Compound; Space group; System; Functional; Remark; Result
Al₃Cu₂La₃; P2₁/m; substitutional Zn impurity at the Al site (9-fold site), substitution level 1/12; DFT-PBEsol; -; density of states N(E) averaged over approximately E_F ± 0.4 eV 0.771 states/eV per atom
InAuNiSn; C2/m; (010) surface, 8.3 Å film; hybrid DFT (HSE06); doubtful: it includes the strain energy of another functional's geometry; E_surf 0.99 J/m2
NbTiC; R3m; neutral Ti vacancy (site 1 of 2), 24-atom simulation cell; DFT (r2SCAN); -; density of states N(E) averaged over approximately E_F ± 0.4 eV 0.556 states/eV per atom
Al₅Cu₃Co; I-4m2; (100) facet, slab thickness = 8.0 Å; hybrid DFT (HSE06); -; theoretical band gap 0.00 eV
NiTlO₃; Pnma; (001) facet, slab thickness = 7.8 Å; DFT-PBEsol; -; net spin moment 0.10 μ_B/atom
rhombohedral As₂Te₃; -; 2D sheet, layer count 2; HISS+SOC; -; electron affinity 4.33 eV
AgZn2MnS4; I-42m; Br substituting for S, 1 in 16; PBEsol+DMFT; -; "maximum PM-phase persistent d-shell moment 4.345 μ_B; largest instantaneous d-shell moment m_inst 4.409 μ_B"
ordered ZnS₀.₂₅Se₀.₅Te₀.₂₅; R3m; (11-20) facet, slab thickness = 4.0 Å; hybrid DFT (HSE06); -; electron affinity 2.89 eV